First-principles data

Q: What does PBEsol ΔSCF on r²SCAN+rVV10 geometries give for a surface O atom (bonded to 3 Al, and to Nb of the adsorbate; 0.1 Å below the adsorbate-free surface's top heavy atom; O-Al 1.81 to 1.99 Å, O-adsorbate Nb 2.23 Å) beside reacted NbCl5 (split into Cl4Nb (on Al and O) and Cl (on Al)) on clean (0001)-oriented α-Al2O3 surface (surface coverage 0.73 nm⁻²) (remark: its lab check passed, but had no case like this; other products may be lower)?
A: The core-level O 1s binding energy (from the vacuum level of the adsorbate-free surface, calibrated to one measured line) is 536.30 eV and the core-level O 1s binding-energy shift (relative to the substrate's own line) is 0.83 eV.

Task: estimate the DFT-r2SCAN result for a Ru dopant on a Ti site (Ru(Ti)) in lead zirconate titanate 50/50 (R3m, No. 160) (remark: the spin is unsure).
Answer: unpaired electrons (charge +4) 0.0, unpaired electrons (charge +3) 1, unpaired electrons (charge +2) 2, unpaired electrons (charge +1) 3, unpaired electrons (charge 0) 2 and unpaired electrons (charge -1) 1

Q: What does r²SCAN+rVV10 give for Ta,N-codoped polar orthorhombic ZrO2 (Pca2₁) with Ta on 12.5% of cation sites and N on 6.25% of anion sites (unstressed, one Zr28Ta4O60N4 SQS, +P to −P along the lowest unconstrained path located, 32 f.u. switched) (remark: not checked against measurements)?
A: The switching barrier is 41.3 meV per formula unit.

Q: What does r²SCAN+rVV10 on rescaled rev-vdW-DF2 geometries give for Ti substituting for one Ru atom at a depth of 4.3 Å in Al-terminated RuAl(100) (remark: the same calculation in rev-vdW-DF2 missed its lab check on pure metals)?
A: The substitution energy (Ti taken from solid Ti, Ru returned to solid Ru) is -0.16 eV.